La₂Ru₄GeSb₃ [P4̄m2], on the lattice of La2Ni4GeSb3 | hybrid DFT (HSE06) | calculated electronic band gap: 0.00 eV
D022 CrNi₃ | hybrid DFT (HSE06) (remark: doubtful) | enthalpy of formation: 0.04 eV/atom